First-principles data

Within HISS, an O dangling bond (backed by one Si) with added OH near the interface of SiO2 on Si(001) (4.0 Å into the amorphous SiO2 from interface 1) (remark: one site in one model; shallow levels aren't counted; a lower structure may be missing) is found to have a stable defect charge state q from VBM to CBM of Si of 0.00 e.

Within HSE06 hybrid DFT, a Si dangling bond (backed by two Si and one O) with added H near the interface of HfO2/SiO2 on Si(001) (0.5 Å inside the Si from interface 4, where its bottom (001) surface meets SiO2) (remark: one site in one model; shallow levels aren't counted; a lower structure may be missing) is found to have a stable defect charge state q from VBM to CBM of Si of 0.00 e.

Si on Hf's site near the interface of HfO2 on Si(001) (interface 2 (bottom Si(001) face against a-HfO2), d = 4.1 Å into the HfO2, site bonded to 7 O atoms) was studied in r2SCAN meta-GGA (remark: one site in one model; shallow levels aren't counted), where its stable defect charge state q from VBM to CBM of Si equals 0.00 e.

V_N defect in the interface region of Si4O5N2 on Si(001) (at a depth of 1.9 Å in amorphous Si4O5N2 from interface 2, 3-fold coordinated by Si) was studied in TASK (remark: one site in one model; shallow levels aren't counted; the defect moves or rebonds away from this site), where its stable defect charge state q from VBM to CBM of Si equals 1 e.

H interstitial close to the Si(001)/Al2O3 interface (0.2 Å into the Si from interface 2, the lower (001) face of Si against Al2O3, bonded to 1 O at charge +1, bonded to 1 Si at charge -1) was studied in TASK (remark: one site in one model; shallow levels aren't counted), where its stable defect charge state q from VBM to CBM of Si equals -1 e.

Within r2SCAN meta-GGA, Si dangling bond with two Si and one O back bonds near the interface of Si(001) with a ZrO2/SiO2 stack (0.5 Å inside the Si from interface 4, where its bottom (001) surface meets SiO2) (remark: one site in one model; shallow levels aren't counted) is found to have a stable defect charge state q from VBM to CBM of Si of 0.00 e.